Li₂Ba₂AsBi (P6̄m2); DFT (LDA) (remark: doubtful); effective mass of electrons: 0.14 m0
ZrPt₂S₃Te₃ (P3m1), in the unit cell of Hf₂ZrS₃Te₃; SCAN; average DOS within approximately ±0.2 eV of the Fermi level: 0.366 states/eV per atom
MoW6Al (R-3m); DFT (r2SCAN); bulk modulus: 283 GPa
Al₂Zn₂N₂SO (Pm), in the unit cell of Zn₂Ga₂N₂SO; hybrid DFT (HSE06); computed band gap: 2.0 eV
FeRuP₂ (P2₁/m); DFT (r2SCAN); average DOS within approximately ±0.2 eV of the Fermi level: 0.310 states/eV per atom; spin polarization near EF: -17.67 %; maximum site-projected spin moment: 0.589 Bohr magnetons
GaPd₄La (Cmmm); DFT (r2SCAN); average DOS within approximately ±0.2 eV of the Fermi level: 0.300 states/eV per atom; G_VRH: 44.29 GPa; VRH Young's modulus: 119.7 GPa; Poisson's ratio (Voigt–Reuss–Hill average): 0.351; longitudinal wave velocity of the polycrystalline aggregate: 4.467 km s⁻¹; polycrystalline transverse sound velocity: 2.142 km s⁻¹
SnAg₄SiS₆ (Cm); DFT-PBEsol; V/N: 22 Å³ per atom
La2Ir3PdSi4 (P-4m2); DFT (r2SCAN); bulk modulus: 163 GPa
Sr₂Ba₂SiGe (P4̄m2); vdW-DF-C09; C33: 59.15 GPa; C44: 6.36 GPa; Poisson's ratio (Voigt–Reuss–Hill average): 0.325; longitudinal wave velocity of the polycrystalline aggregate: 3.296 km s⁻¹; polycrystalline transverse sound velocity: 1.679 km s⁻¹; Debye temperature from elastic constants: 165.8 K
CsH₃Zn₂S₂O₁₀ (C2/m); DFT-PBEsol; crystallographic density Dx: 3.570 g/cc; average nearest-neighbor distance ⟨dNN⟩: 1.498 angstrom; cell parameter a: 8.754 angstrom; lattice constant b: 6.254 angstrom; unit cell dimension c: 8.719 angstrom; conventional-cell β: 106.9 deg
Sc3Ni2Cu (P-3m1), -2.4% biaxial strain in the (0001) plane; hybrid DFT (HSE06); average DOS within approximately ±0.4 eV of the Fermi level: 0.516 states/eV per atom; E_strained − E_unstrained: 10.48 meV per atom; mean in-plane normal stress in the tension-positive convention: -4.270 GPa
Li₃TeS₃F (R3m); SevenNet-l3i5 (machine-learned potential); lowest q = 0 optical phonon frequency ν_opt (minus sign if imaginary): 83.63 cm^-1
C₁₆H₄Cl₄P₄ (P1̄); rVV10; V/N: 14 Å³ per atom
CaSiSeO₆ (P312); hybrid DFT (HSE06); computed min. direct gap: 5.646 eV
Sc₂GeS₄ (Fd3̄m); DFT-PBEsol; V/N: 22 Å³ per atom
C11b AlCr₂ (I4/mmm), +2% [100] uniaxial strain, lateral dimensions fixed; r2SCAN+rVV10; average DOS within approximately ±0.2 eV of the Fermi level: 0.791 states/eV per atom; mean Fermi velocity ⟨vF⟩: 2.962 10⁵ m/s; E_strained − E_unstrained: 5.659 meV per atom; longitudinal stress in uniaxial tension (+) or compression (−): 7.131 GPa